DFT results

Task: estimate the RPBE ΔSCF on r²SCAN+rVV10 geometries result for a surface Mo atom (bonded to 2 O and 10 Mo, and to Cl of the adsorbate; 1.1 Å below the adsorbate-free surface's top heavy atom) beside reacted Si(nPr)Cl3 (split into C3H7Cl2Si (on O) and Cl (on Mo)) on Mo(110) with one threefold-site O atom per two top-layer Mo atoms (2×1 periodicity) (areal coverage of 0.89 per square nanometer) (remark: its lab check passed, but had no case like this; other products may be lower).
Answer: Mo 3d5/2 binding energy (referenced to the Fermi level, calibrated to one measured line) 228.26 eV and XPS chemical shift of Mo 3d5/2 from the substrate component 0.36 eV